DFT results

* MFM capacitor at 0 V (ferroelectric: tetragonal P4mm KNbO$_3$ (001), both electrodes: Pt (001)), 17 cation planes thick, ending in KO, fcc Pt strained to fit the film, abrupt single-domain model: HSE06 band edges on the r2SCAN+rVV10 line-up (remark: this method missed its lab check) electron barrier (interface that the polarization points away from) 1.50 eV, electron barrier (interface that the polarization points toward) 0.63 eV, hole barrier (interface that the polarization points away from) 1.40 eV, hole barrier (interface that the polarization points toward) 2.27 eV
* Pt/GaN(10-10) (single adatom, bare surface): r2SCAN+rVV10 distance to the nearest N atom (at its lowest site) 1.96 Å, height above the clean surface's outermost atom (at its lowest site) 1.57 Å, Bader charge (at its lowest site) -0.15 e, magnitude of its Hirshfeld spin moment (at its lowest site) 0.00 μB
* bare Pt(111), reaction SiMe3(NMe2) → C5H14NSi* + H* (by C-H scission; SiMe3(NMe2) = (dimethylamino)trimethylsilane), 1.07 nm² cell: r2SCAN+rVV10 (remark: its electronic state is in doubt) C-H distance at the transition state (a bond that the reaction breaks) 1.38 Å, lower bound on the transition state's imaginary frequency 728 cm-1, zero-point correction to the transition-state energy (relative to the separated reactants) -0.10 eV
* O vacancy with Mg in place of Hf beside it near the interface of amorphous HfO2 on amorphous InGaZnO4, depth in a-HfO$_2$ = 0.0 Å, relative to interface 1: r2SCAN (remark: one site in one model; shallow levels aren't counted; includes a wider rearrangement of the stack) stable charge across the gap of amorphous InGaZnO4 0.00 e
* gas-phase protolysis MoH2Cp2 + HCOOH → MoH2(HCOO)Cp + CpH: transition-state theory with Eckart tunneling on r2SCAN-D4//ωB97X-D3(BJ) (remark: the same calculation in ωB97M-V missed its lab check on rates; needs a change of spin, so may be far slower) log10 of the rate constant in cm³ molecule⁻¹ s⁻¹ (100 °C, singlet path, high-pressure limit) -31.7, log10 of the rate constant in cm³ molecule⁻¹ s⁻¹ (200 °C, singlet path, high-pressure limit) -28.0, log10 of the rate constant in cm³ molecule⁻¹ s⁻¹ (300 °C, singlet path, high-pressure limit) -25.6, log10 of the rate constant in cm³ molecule⁻¹ s⁻¹ (400 °C, singlet path, high-pressure limit) -23.9
* amorphous Ga-Zn oxide (Ga:Zn = 2:1), O atom (bonded to 3 Ga; 2.60 Å from the defect) at an O vacancy holding one H (charge -1; as H on metal; the missing O was bonded to 2 Ga and 2 Zn; nearest metals Ga at 1.1 Å, Ga at 1.7 Å, Zn at 2.5 Å, Ga at 3.2 Å and Zn at 3.4 Å): r2SCAN (remark: not checked against measurements; a learned potential made the glass; metals trap two of the electrons, and in HSE06 such forms are almost never as stable as charge +1; includes a lasting rearrangement of the glass; without the cell's charged background, about 0.2 eV higher per unit of positive charge; with the core hole its sign may differ) initial-state O 1s binding-energy shift (relative to its element's mean in the defect-free film) 0.07 eV, initial-state O 1s binding-energy shift (relative to the same atom without the defect) -0.35 eV
* tetragonal (P42/nmc) HfO2 with Cr on 12.5% of the cation sites and compensating vacancies on 3.12% of the O sites, stress-free, one quasi-random Hf28Cr4O62 cell: r2SCAN (remark: not checked against measurements; the tetragonal cell is distorted, and is tetragonal only on average) shortest edge of the pseudocubic cell 5.038 Å, middle edge of the pseudocubic cell 5.077 Å, longest edge of the pseudocubic cell 5.127 Å
* Mo (110), bare, reaction [C4H9S]* + MoOF4 → F* + [C4H9S]MoOF3* at a full inhibitor layer of butanethiol (bound by BuSH → C4H9S* + ½ H2; 5.9 per nm²), less one molecule per cell,, at a gas pressure of 10 Pa, in a 1.54 nm² simulation cell: transition-state theory on rev-vdW-DF2//r2SCAN+rVV10 (remark: not checked against measurements; a structure isn't fully relaxed; from a constrained structure, not a true saddle; its electronic state is in doubt; the adsorbed precursor is ionized, so this holds only at about one per cell; the top may be a constrained point on the way into the layer; with estimated vibrations) Arrhenius activation energy of the reaction from the adsorbed state (400 °C) 0.18 eV, log10 of the rate constant of the reaction from the adsorbed state in s⁻¹ (400 °C) 10.8
* hydroxylated rutile SnO2(110), with 4.7 terminal OH and 4.7 bridging OH per nm², O atom (in ClMoO2; bonded to Mo; accepting an H bond from O; one of 2 alike) of the adsorbed product of the step O-H* + MoO2Cl2 → O-MoO2Cl* + HCl, adsorbed at a surface density of 0.78 × 10¹⁴ per cm²: r2SCAN ΔSCF on r2SCAN+rVV10 geometries (remark: its lab check passed, but had no case like this; the product may have lower forms) core-level O 1s binding energy (from the vacuum level of the adsorbate-free surface, calibrated to one measured line) 535.97 eV, core-level O 1s binding-energy shift (relative to the substrate's own line) -0.03 eV, initial-state part of the O 1s shift (relative to the substrate's own line) -0.13 eV, final-state (screening) part of the O 1s shift (relative to the substrate's own line) 0.10 eV
* SiF$_2$N(CH$_3$)$_2$(ads) → N(CH$_3$)$_2$(ads) + SiF$_2$(ads) on IrSi(011) with Si termination, axes b < a < c: r2SCAN+rVV10//rev-vdW-DF2 (remark: the same calculation in rev-vdW-DF2 missed its lab check) activation barrier from the adsorbed reactant 0.63 eV
* a-InGaZnO (In:Ga:Zn = 1:3:6), 16 O atoms (those within 4 Å of the defect) at an O vacancy holding one H (charge -1; as H on metal; the missing O was bonded to 1 Ga and 3 Zn; nearest metals Zn at 1.4 Å, Zn at 1.4 Å, Zn at 1.6 Å, Zn at 3.4 Å and Zn at 3.4 Å): r2SCAN (remark: not checked against measurements; a learned potential made the glass; metals trap two of the electrons, and in HSE06 such forms are almost never as stable as charge +1; without the cell's charged background, about 0.2 eV higher per unit of positive charge) mean initial-state O 1s binding-energy shift (relative to the same atoms without the defect) -0.15 eV
* reaction MoBr(CO)3(g) → MoBr(CO)2(g) + CO(g): ωB97M-V//ωB97X-D3(BJ) (remark: not checked against measurements; a ground state's spin is unsure) bond dissociation energy at 0 K 1.68 eV
* hydroxylated m-HfO$_2$(-111) (2.3 terminal OH nm⁻², 2.3 bridging OH nm⁻²), reaction O-H* + SiH3(NSi2H6) → O-SiH3* + disilazane (first ligand exchange), 1.31 nm² supercell: RPBE//r2SCAN+rVV10 (remark: not checked against measurements; other bonds change too) reaction energy (from the separated reactants to the separated products) -0.19 eV, reaction energy (from the separated reactants to the adsorbed products, before desorption) 0.37 eV, desorption energy of the gaseous product -0.56 eV
* gas-phase EI fragmentation pathway C$_2$H$_5$Cl + e⁻ → CH$_2$ClCH$_2$ + H⁺ + 2e⁻, parent molecule: chloroethane: B2GP-PLYP-D3(BJ)//ωB97X-D3(BJ) (remark: this method's mean absolute error is over its lab check's limit) thermochemical threshold energy at 0 K 17.79 eV
* bare TiN(100), reaction Mo(PhEt)2 → C16H19Mo* + H* (by C-H scission, with the H going to the surface's N; Mo(PhEt)2 = bis(ethylbenzene)molybdenum), 1.16 nm² cell: r2SCAN+rVV10 (remark: crowded by its periodic images) Bader charge of the reacting Ti atom at the transition state 1.87 e, Bader charge of the reacting N atom at the transition state -1.74 e, Bader charge of the reacting C atom at the transition state -0.43 e, Bader charge of the reacting H atom at the transition state 0.35 e
* rutile TiO2 with 2 Al for Ti and 1 O vacancy in 16 formula units, lowest arrangement found, (110) film clamped to the lattice of MoO2, space group C2, the ideal rutile cell's axes a ≤ b, single domain at 0 K and fixed strain: r2SCAN+rVV10 with PBEsol's Born charges and ε∞ (remark: this method missed its lab check; the rutile cell can't hold a distortion that may lower it; functionals disagree on whether it's polar; for one orientation of the dopants; r2SCAN+rVV10 missed a lab check of how strain shifts anatase's soft mode; undoped rutile TiO2 comes out much too soft) polarization induced by 1 MV/cm (normal to the film, in the softer sense) 4.52 μC/cm², energy density stored at 1 MV/cm (normal to the film, in the softer sense) 2.23 J/cm³
* short-circuited capacitor of tetragonal P4mm PbTiO$_3$(001) with Ni-terminated NiAl(001) electrodes, 17 cation layers, PbO-terminated, CsCl-type NiAl strained to match the film, abrupt interfaces, single domain: PBEsol on r2SCAN+rVV10 geometries (remark: not checked against measurements; a band edge may be pinned at the Fermi level) out-of-plane electric field in the film (negative if it opposes the polarization) -1.9 MV/cm
* an N vacancy near the interface of h-BN on monolayer MoS2, 1.8 Å into the h-BN from interface 1, at a site bonded to 3 B: HSE06+D3(BJ) (remark: one site in one model) net spin moment (charge state +1) 0.00 μB, shortest distance across the vacancy, B-B (charge state +1) 2.46 Å
* NH$_3$-facilitated reaction of water with Si(SiH$_3$)F$_2$-SiH$_3$ (a silicon cluster model) that breaks the Si–Si bond in aqueous solution, associative attack at 1 molar etchant, with 3 more water molecules included explicitly: B3LYP-D4/C-PCM (remark: this method missed its lab check) Gibbs energy rise at 25 °C (between the two points that set ωB97M-V's barrier) 57.0 kJ/mol
* H⁻ formation from gaseous CHClI$_2$ by electron-induced ion-pair dissociation, leaving CClI$_2$⁺: ωB97M-V//ωB97X-D3(BJ) (remark: not checked against measurements) thermochemical threshold energy at 0 K 10.78 eV
* vacancy of Te beside a vacancy of Te across the layer in free-standing monolayer 2H-MoTe2: dielectric-dependent range-separated hybrid r2SCAN (remark: such values missed their lab check) transition level above valence band (0/-1) 1.40 eV, transition level below conduction band (0/-1) 0.50 eV, transition level relative to the vacuum level (0/-1) -4.00 eV
* quartz (SiO$_2$) [P3$_2$21], Cr-on-Si substitution: DD-RSH-CAM distance from the Cr atom to its nearest neighbour, O (charge +2) 1.59 Å, displacement of the Cr atom from the lattice site (charge +2) 0.01 Å, distance from the Cr atom to its nearest neighbour, O (charge +1) 1.64 Å, displacement of the Cr atom from the lattice site (charge +1) 0.04 Å, distance from the Cr atom to its nearest neighbour, O (charge 0) 1.72 Å, displacement of the Cr atom from the lattice site (charge 0) 0.06 Å
* gaseous Ga(C5H7O3)3 (C5H7O3 has SMILES COC(=O)C=C(C)[O-]), from the crystal with space group P-1, 2 formula units per primitive cell, hypothetical packing copied from the Al analogue: rev-vdW-DF2 dipole moment 2.70 D, mean Ga-O bond length 1.980 Å
* unpassivated, adsorbate-free Ge(001) surface, 2×1, reaction Si2H6(g) → Si2H5* + H* (dissociative adsorption; Si2H5 goes to the Ge atom and H to the Si atom) at the two atoms of one dimer (bare Ge and bare Si), 2.56 nm² supercell: transition-state theory on r2SCAN+rVV10 (remark: this method missed its lab check on barriers) log10 of the rate of crossing the barrier in s⁻¹ (from the gas at 1 Torr, per free site, 300 °C) 3.6, log10 of the rate of crossing the barrier in s⁻¹ (from the gas at 1 Torr, per free site, 400 °C) 3.3, log10 of the rate of crossing the barrier in s⁻¹ (from the gas at 1 Torr, per free site, 500 °C) 3.1, log10 of the rate constant of crossing the barrier in s⁻¹ (from the adsorbed state, 300 °C) 9.6, log10 of the rate constant of crossing the barrier in s⁻¹ (from the adsorbed state, 400 °C) 9.9, log10 of the rate constant of crossing the barrier in s⁻¹ (from the adsorbed state, 500 °C) 10.2